Formula  Space group  System  Theory  Remark  Isotropic hyperfine coupling constant of ¹⁷⁷Hf [MHz]  ¹⁷⁷Hf anisotropic hyperfine parameter b (A∥ = a + 2b) [MHz]
monoclinic HfO2  P21/c  Ba on Hf's site next to a vacancy of O, charge +1, spin 1/2, on the O site with 3 Hf at a mean 2.08 Å, about C1 symmetry, nucleus: Hf with 7 O at 2.02 to 2.32 Å, 4.81 Å from the atom with the most spin  r2SCAN on HSE06 geometries  this charge is never the stable one; the isotropic part lacks core polarization  -0.61  0.04